Calculated properties

formula	symmetry	case	method	remark	result
Au₂BaO₂	I4₁/amd, tetragonal	neutral Ba monovacancy (V_Ba), 30-atom host supercell, chemical potentials taken from the elemental phases	r2SCAN+D3(BJ)-ATM	-	defect formation energy 6.71 eV
HfCu₂Se₃	P2₁/m, monoclinic	two-dimensional crystal, layer number N = 1	HISS+SOC	-	calculated band gap 1.44 eV
TiBrCl	Cm, monoclinic	-	r2SCAN+D3(BJ)	-	energy of mixing from TiCl2 and TiBr2 in the R3m structure 7.074 meV/atom
Nb6ZrV2Cr3	Cmmm	-	SOGGA11	doubtful: it includes the strain energy of another functional's geometry	energy of mixing from Nb2VCr and Nb2ZrCr in the P4/mmm structure 27.10 meV/atom
Fe	P6/mmm, hexagonal	(112̄0) face, thickness t = 3.8 Å	MGGAC	-	density of states within about 0.2 eV of the Fermi level 1.013 states/eV per atom; spin polarisation near the Fermi level -72.48 %; largest spin moment on one atom 3.002 μB
AlRu₂Sc₃	P4/mmm, tetragonal	-	r2SCAN	-	density of states within about 0.4 eV of the Fermi level 0.468 states/eV per atom
PtScRa₂O₆	Fm3̄m, cubic	Cl on the O site (Cl_O), 1-in-24 replacement	r2SCAN	-	density of states within about 0.4 eV of the Fermi level 0.514 states/eV per atom
ordered InTe₀.₁₂₅S₀.₂₅Se₀.₆₂₅	P3m1, trigonal	neutral Se monovacancy (V_Se) (site 5 of 5), 48-atom supercell	r2SCAN+D3(BJ)	-	mean outward shift of the defect site's first shell of neighbours -0.427 Å; largest shift of a host atom 0.427 Å
L12 Ir₃Nb	-	Hf on the Ir site (Hf_Ir), 1-in-24 replacement	PBEsol	-	density of states within about 0.4 eV of the Fermi level 0.469 states/eV per atom
AlAg₆	C2/m, monoclinic	-	r2SCAN+D3(BJ)-ATM	-	density of states within about 0.2 eV of the Fermi level 0.267 states/eV per atom
PbZnSe₂	P4/mmm, tetragonal	-	LDA	-	density of states within about 0.4 eV of the Fermi level 0.234 states/eV per atom; shear modulus (Hill average) 27.80 GPa; Young's modulus (Hill average) 73.19 GPa; Poisson's ratio (Hill average) 0.316; longitudinal speed of sound in a polycrystal 3.675 km/s; transverse speed of sound in a polycrystal 1.905 km/s
ordered SnS₁.₂Se₀.₈	Cm, monoclinic	Ga on the Sn site (Ga_Sn) (next to 6 S), 1-in-10 replacement	HSE06+D3(BJ)	-	substitution energy 0.96 eV
In₃Sr₅	Fmmm, orthorhombic	-	r2SCAN	-	density of states within about 0.4 eV of the Fermi level 0.976 states/eV per atom
CsKPt2O4	Amm2	-	MACE-MPA-0 (machine-learned potential)	doubtful: it relaxed to a cell whose proportions differ from the given one's by over 8%; without LO-TO splitting	top optical phonon 509 cm-1
Al₅CuNi₃Co	P4mm, tetragonal	Pt on the Ni site (Pt_Ni) (site 1 of 3), 1-in-12 replacement	PBEsol	-	substitution energy -0.52 eV
Zr₆C₂N	-	film with its surfaces parallel to the (101) planes, t_film ≈ 10 Å, surface ∥ parent {301}_tet	r2SCAN	-	work function 3.13 eV
Ag₇Pd₂Ca₃	C2/m, monoclinic	neutral Pd monovacancy (V_Pd), 36-atom supercell	r2SCAN	-	density of states within about 0.4 eV of the Fermi level 0.394 states/eV per atom
ZnCN₂	I4̄2d, tetragonal	(110) face, thickness t = 9.3 Å	PBEsol	-	ionization energy 6.18 eV
AsSe₂	C2/m, monoclinic	two-dimensional crystal, 3 layers thick	r2SCAN+rVV10	-	cleavage energy 0.35 J/m2
Ta3Sn	Pm-3n	Ag substituting for Ta, 1 in 24	r2SCAN+SOC	-	density of states within about 0.4 eV of the Fermi level 0.768 states/eV per atom
ordered Cd₀.₈Zn₀.₂S₀.₈Te₀.₂	I4̄m2, tetragonal	Br on the S site (Br_S) (next to 4 Cd), 1-in-12 replacement	SevenNet-l3i5 (machine-learned potential)	-	substitution energy -0.01 eV
CrTa₄	-	film with its surfaces parallel to the (100) planes, ~7 Å slab cut parallel to {210} of the cubic parent structure, with V occupying the outermost Ta sites	PBEsol	-	work function 4.03 eV
B20 CoSi	-	Nb on the Si site (Nb_Si), 1-in-16 replacement	HSE06	-	calculated gap between filled and empty levels 0.000 eV
Fe₆ScGe₄	R3̄m, rhombohedral	(0001) face, thickness t = 13.1 Å	r2SCAN	not the ground state	density of states within about 0.2 eV of the Fermi level 0.468 states/eV per atom; spin polarisation near the Fermi level -0.77 %; largest spin moment on one atom 2.907 μB